Computed values

Q: What does TASK on r2SCAN geometries give for Bi-substituted SiGe (F-43m, 1.56% Bi occupancy on the Ge site, 3.7×10²⁰ cm⁻³) (ordered alloy, periodic array of neutral dopants, at the undoped r2SCAN lattice, no spin-orbit coupling) (remark: the same calculation in HSE06 missed its lab check)?
A: The calculated change in the band gap on doping (between the host-like band edges) is -0.050 eV.

Q: What does DFT (r2SCAN) give for R3m-structured InGaZnO4 with 4.9×10²⁰ Sn atoms per cubic centimeter in place of 4% of its Ga atoms (crystal with Ga and Zn in separate layers, periodic array of neutral dopants, at the undoped r2SCAN lattice, no spin-orbit coupling) (remark: the same calculation in HSE06 missed its lab check)?
A: The calculated change in the band gap on doping (between the host-like band edges) is -0.069 eV.

Q: What does r2SCAN on r2SCAN+rVV10 geometries give for hexagonal MoSe2 (2H, P63/mmc) with 6.25% Cl occupancy of the Se site (2.0×10²¹ Cl atoms/cm³) (bulk layered crystal, periodic array of neutral dopants, at the undoped r2SCAN+rVV10 lattice, no spin-orbit coupling) (remark: the same calculation in HSE06 missed its lab check)?
A: The calculated change in the band gap on doping (between the host-like band edges) is -0.008 eV.

Task: estimate the TASK on r2SCAN geometries result for Ge-doped SnO2 (P42/mnm, 4.17% of Sn sites substituted, 1.1×10²¹ cm⁻³) (periodic array of neutral dopants, at the undoped r2SCAN lattice, no spin-orbit coupling) (remark: the same calculation in HSE06 missed its lab check).
Answer: calculated change in the band gap on doping (between the host-like band edges) -0.144 eV

Q: What does DFT (r2SCAN) give for 3C-SiC (F-43m) with As on 3.12% of the Si sites (1.5×10²¹ cm⁻³) (periodic array of neutral dopants, at the undoped r2SCAN lattice, no spin-orbit coupling) (remark: the same calculation in HSE06 missed its lab check)?
A: The calculated change in the band gap on doping (between the host-like band edges) is -0.005 eV.

Q: What does TASK on r2SCAN geometries give for phosphorus-doped 3C-SiC (F-43m) with [P_C] = 4.5×10²⁰ cm⁻³ (0.926% of that sublattice) (periodic array of neutral dopants, at the undoped r2SCAN lattice, no spin-orbit coupling) (remark: the same calculation in HSE06 missed its lab check)?
A: The calculated change in the band gap on doping (between the host-like band edges) is -0.046 eV.

Task: estimate the DFT (r2SCAN) result for β-Ga2O3:Mo (C2/m, [Mo] = 6.3×10²⁰ cm⁻³, on 1.67% of Ga sites) (periodic array of neutral dopants, site beside 6 O, at the undoped r2SCAN lattice, no spin-orbit coupling) (remark: not checked against measurements; other states lie between the host-like edges).
Answer: calculated change in the band gap on doping (between the host-like band edges) 0.068 eV

Q: What does HSE06 on r2SCAN geometries give for S-substituted InP (F-43m, 3.12% S occupancy on the P site, 6.1×10²⁰ cm⁻³) (periodic array of neutral dopants, at the undoped r2SCAN+rVV10 lattice, no spin-orbit coupling) (remark: this method missed its lab check)?
A: The calculated change in the band gap on doping (between the host-like band edges) is -0.077 eV.

Q: What does TASK on r2SCAN geometries give for Ga-substituted Si3Ge (P-4m2, 12.5% of the Ge sublattice, dopant concentration 1.5×10²¹ cm⁻³) (ordered alloy, periodic array of neutral dopants, at the undoped r2SCAN lattice, no spin-orbit coupling) (remark: the same calculation in HSE06 missed its lab check)?
A: The calculated change in the band gap on doping (between the host-like band edges) is -0.073 eV.

Task: estimate the TASK on r2SCAN+rVV10 geometries result for 2H-MoSe2 (space group P63/mmc) with P replacing 2.08% of the Se atoms (6.7×10²⁰ cm⁻³) (bulk layered crystal, periodic array of neutral dopants, at the undoped r2SCAN+rVV10 lattice, no spin-orbit coupling) (remark: the same calculation in HSE06 missed its lab check).
Answer: calculated change in the band gap on doping (between the host-like band edges) -0.104 eV

Q: What does DFT (r2SCAN) give for 4H-SiC:Ge (P63mc, [Ge] = 1.0×10²¹ cm⁻³, 2.08% of Si sites) (periodic array of neutral dopants, site beside 4 C (hexagonal), at the undoped r2SCAN lattice, site symmetry 3m, no spin-orbit coupling) (remark: the same calculation in HSE06 missed its lab check; another form is close in energy, and other methods may prefer it)?
A: The calculated change in the band gap on doping (between the host-like band edges) is 0.012 eV.

Q: What does TASK on r2SCAN geometries give for InGaZnO4 (R3m) containing 1.4×10²¹ cm⁻³ of Ta_In defects (11.1% of In sites) (crystal with Ga and Zn in separate layers, periodic array of neutral dopants, at the undoped r2SCAN lattice, no spin-orbit coupling) (remark: the same calculation in HSE06 missed its lab check; its carriers are neither clearly free nor bound)?
A: The calculated change in the band gap on doping (between the host-like band edges) is -0.089 eV.